Calculated properties

## rhombohedral Bi1 Li1 O3 [R-3c, no. 167]
mBJ results
calculated band gap: 1.13 eV
expt.: Bi1 Li1 O3 (Pccn): optical gap = 1.7 eV (diffuse reflectance)

## Sn4Ge3 [C2/m], +2.4% biaxial strain in the (010) plane
DFT-PBE results
density of states within about 0.2 eV of the Fermi level: 0.510 states/eV per atom
mean in-plane stress, positive in tension: 0.456 GPa

## rhombohedral Li1 Mn6 O8 Tb1 [R3, no. 146]
PBE+U results
lattice constant a: 9.069 Å
lattice constant c: 8.316 Å

## tetragonal Co1 Ir1 Nb2 [P4/mmm, no. 123]
vdW-DF-cx results
remark: doubtful: it includes the strain energy of another functional's geometry
formation energy: -0.30 eV/atom

## hcp Rh
BLYP results
lowest optical phonon at the zone centre (negative if imaginary): 127.1 cm⁻¹

## monoclinic Hg3 Ni4 Si3 [Pm, no. 6]
SevenNet-0 (machine-learned potential) results
remark: doubtful: it relaxed to a cell whose proportions differ from the given one's by over 8%
formation energy: -0.18 eV/atom

## tetragonal Br1 Cl2 K3 [I4/mmm, no. 139], ε_[110] = +3%, uniaxial
DFT-PBEsol results
energy relative to the unstrained cell: 2.853 meV/atom
uniaxial stress, positive in tension: 0.948 GPa

## HfTaSi2O8 [C2/m], -0.75% biaxial strain in the (100) plane
r²SCAN+D3(BJ) results
volume: 12.1 Å³/atom

## hexagonal Cr1 Nb1 S4 [P-6m2, no. 187], at p = 4 GPa
rVV10 results
remark: doubtful
density of states within about 0.2 eV of the Fermi level: 0.483 states/eV per atom

## hexagonal BaTiO3 [P63/mmc, no. 194], ε_[1-100] = +2%, uniaxial
DFT-PBE results
mean transverse strain: -0.455 %

## Ga4Al2P3As3 [P3m1]
DFT-PBE results
bulk modulus: 71 GPa

## rhombohedral Ag1 Li1 O6 Ta2 [R3, no. 146]
WC results
calculated smallest direct gap: 2.175 eV

## tetragonal Ga1 In1 N1 Sb1 [P4/mmm, no. 123]
DFT-PBE results
density of states within about 0.2 eV of the Fermi level: 0.577 states/eV per atom
mean Fermi velocity: 6.556 10⁵ m/s

## orthorhombic Re1 W1 [Cmmm, no. 65]
DFT-r2SCAN results
density of states within about 0.2 eV of the Fermi level: 0.749 states/eV per atom
mean Fermi velocity: 7.429 10⁵ m/s

## Fe2CoNi2 [I4mm]
DFT (LDA) results
density of states within about 0.2 eV of the Fermi level: 1.179 states/eV per atom
spin polarisation near the Fermi level: -60.77 %
largest spin moment on one atom: 2.606 μB

## HfZrTiN3 [Imm2], -0.8% biaxial strain in the (001) plane
PET-MAD-S 1.6 (machine-learned potential) results
energy relative to the unstrained cell: 2.021 meV/atom
mean in-plane stress, positive in tension: -3.646 GPa